DFT results

- HfSnSi2O8 (I-4m2): HSE06@PBE theoretical E_gap 4.40 eV
- TiCoIrAl (No. 47), +2% (010) biaxial strain: GGA-PBEsol theoretical E_gap 0.00 eV